Within PBEsol, GeS$_2$Zn [R$\bar{3}$m] is found to have a mass density of 4.820 g cm⁻³, a mean NN distance of 2.564 Å, a cell parameter a of 3.686 Å, a c of 17.75 Å and a mean distance d$_{avg}$ of the 6 nearest atoms from the S site of 2.593 Å. Within MACE-MPA-0+D3(BJ) (machine-learned potential), Se$_{10}$SiSn$_4$ [P$\bar{3}$m1] is found to have a volume per atom of 24.8 Å3/atom. Within PBEsol, NiPtSi$_2$ [P4mm] is found to have a density of states within about 0.2 eV of the Fermi energy of 0.254 states/eV per atom, a mean carrier speed at the Fermi energy of 5.726 10⁵ m/s, a Drude plasma energy ħω_p averaged over directions of 4.728 eV, a Drude ħω_p (ab-plane component) of 4.483 eV, an ω$_p$ ∥ c of 5.184 eV and a directionally averaged resistivity–mean free path product of 16.62 10⁻¹⁶ Ω m². Within PBEsol, Ba2ZrTiO6 [Fm-3m] is found to have a volume per atom of 13.6 Å3/atom.